Simulation summary

Crystal  Space group  Case  Theory  Remark  Defect formation energy [eV]
Ba₂YB₂O₆Cl  No. 11  neutral oxygen vacancy (V_O) (site 3 of 4), 48-atom cell, from the pure elements  DFT (r2SCAN)  -  6.66
InGa₆P₂As₅  No. 8  neutral arsenic-on-gallium antisite defect (As_Ga) (site 1 of 6), 28-atom cell, from the pure elements  DFT (LDA)  doubtful: it includes the strain energy of another functional's geometry  2.08
Au₄In₅Sn₃  No. 42  neutral gold vacancy (V_Au), 24-atom cell, from the pure elements  TPSS  doubtful: it includes the strain energy of another functional's geometry  0.88
WMo₂S₃Se₃  No. 156  neutral selenium vacancy (V_Se) (site 2 of 3), 36-atom cell, from the pure elements  rVV10  -  2.53
Ir₃Ni₅  No. 65  neutral nickel vacancy (V_Ni) (site 2 of 3), 32-atom cell, Ni-rich  SevenNet-l3i5 (machine-learned potential)  -  1.46
MnAgZn  P4/nmm  neutral Mn-on-Zn antisite, 24-atom cell, from the pure elements  DFT-PBEsol  doubtful: the cells may be in different spin or electronic states, so their differences needn't come from the stated change  0.69
Ca₂LuSbO₆  No. 148  neutral calcium vacancy (V_Ca), 40-atom cell, from the pure elements  DFT (r2SCAN)  -  9.68
Y4Co4Ga  C2/m  neutral Co interstitial, 27-atom cell, from the pure elements  SevenNet-l3i5 (machine-learned potential)  -  0.90
Sn4SeTe3  P2/c  neutral Te vacancy (site 3 of 3), 32-atom cell, from the pure elements  DFT (LDA)  doubtful: it includes the strain energy of another functional's geometry  2.07
FePt4PdP  P4/mmm  neutral Pd vacancy, 28-atom cell, from the pure elements  GAM  not the ground state; doubtful: it includes the strain energy of another functional's geometry  2.19
ordered GeSb₂S₀.₅Te₃.₅  No. 8  neutral tellurium vacancy (V_Te) (site 2 of 7), 42-atom cell, from the pure elements  rVV10  -  1.40
Cs₂SbSnH  No. 2  neutral cesium vacancy (V_Cs) (15-fold site), 30-atom cell, from the pure elements  r2SCAN+D3(BJ)-ATM  doubtful: it includes the strain energy of another functional's geometry  2.02
ordered W₀.₂₅Mo₀.₇₅Se₂  No. 44  neutral native molybdenum interstitial (Moᵢ), 24-atom cell, from the pure elements  DFT (r2SCAN)  doubtful: it includes the strain energy of another functional's geometry  3.40
ZrAsS  No. 12  neutral sulfur vacancy (V_S), 30-atom cell, from the pure elements  DFT (r2SCAN)  -  3.19
Cu₃Al  No. 194  neutral hydrogen in an interstitial position (Hᵢ), 24-atom cell, Al-rich  vdW-DF3-opt2  doubtful: it includes the strain energy of another functional's geometry  0.59
Ba₃Ti₂PbO₉  No. 38  neutral native lead interstitial (Pbᵢ), 30-atom cell, from the pure elements  hybrid DFT (HSE06)  doubtful: it includes the strain energy of another functional's geometry  8.82
CsKSeF₆  No. 149  neutral native selenium interstitial (Seᵢ), 27-atom cell, from the pure elements  DFT-PBEsol  -  3.11
Au₃Zn₁₃  No. 38  neutral nitrogen in an interstitial position (Nᵢ), 32-atom cell, Zn-rich  r2SCAN+SOC  doubtful: it includes the strain energy of another functional's geometry  0.89
Co₃Se₄O₁₀Cl₂  No. 12  neutral selenium vacancy (V_Se), 38-atom cell, from the pure elements  DFT-PBEsol  -  1.79
Ac2CoSnO6  C2/m  neutral Ac vacancy, 30-atom cell, from the pure elements  DFT-PBEsol  not the ground state  7.59
CsNa₂Bi  No. 166  neutral bismuth vacancy (V_Bi), 32-atom cell, from the pure elements  MACE-MPA-0 (machine-learned potential)  -  2.23
MgCdHgTe₃  No. 115  neutral native mercury interstitial (Hgᵢ), 24-atom cell, from the pure elements  DFT-PBEsol  -  1.17
ordered Nb₂In₀.₅Ga₀.₅C  No. 187  neutral native niobium interstitial (Nbᵢ), 32-atom cell, from the pure elements  rev-vdW-DF2  doubtful: it includes the strain energy of another functional's geometry  2.11
WSi₅C₆  No. 25  neutral carbon vacancy (V_C) (site 2 of 4), 48-atom cell, from the pure elements  DFT-PBEsol  -  3.39
ZrCu₇Al₅  No. 8  neutral copper vacancy (V_Cu) (site 2 of 3), 26-atom cell, from the pure elements  PET-OMat-S (machine-learned potential)  -  1.28
TiTaSn₄  No. 140  neutral tin-on-titanium antisite defect (Sn_Ti), 24-atom cell, from the pure elements  DFT (LDA)  doubtful: it includes the strain energy of another functional's geometry  0.76
MnCl2Br2  P-1  neutral Cl vacancy, 30-atom cell, from the pure elements  hybrid DFT (HSE06)  doubtful: it includes the strain energy of another functional's geometry  0.27
ordered Sr₀.₂₅Ca₀.₇₅Au  No. 123  neutral calcium vacancy (V_Ca) (site 1 of 3), 32-atom cell, from the pure elements  DFT (r2SCAN)  -  1.96
TiNb₃C₃  No. 160  neutral titanium vacancy (V_Ti), 28-atom cell, from the pure elements  PET-OMat-S (machine-learned potential)  -  4.57
ordered In₀.₂₅Ga₀.₇₅As₀.₅Sb₀.₅  No. 5  neutral indium-on-arsenic antisite defect (In_As), 32-atom cell, from the pure elements  DFT-PBEsol  doubtful  1.63
CsTe₂O₆  No. 227  neutral tellurium vacancy (V_Te), 36-atom cell, from the pure elements  MACE-MPA-0 (machine-learned potential)  -  7.94
Mg₇Au  No. 225  neutral nitrogen in an interstitial position (Nᵢ), 64-atom cell, Au-rich  hybrid DFT (HSE06)  doubtful: it includes the strain energy of another functional's geometry  -1.15